compound & functional & remark & ΔE$_{seg}$ (reference: most stable solute site in bulk Cu, negative = segregation favored) [eV] \\
\hline
grain boundary diffusion of Ga along the Σ5 (310)[001] symmetric tilt grain boundary in fcc Cu & RPBE & the same calculation in r2SCAN missed its lab check & -0.17 \\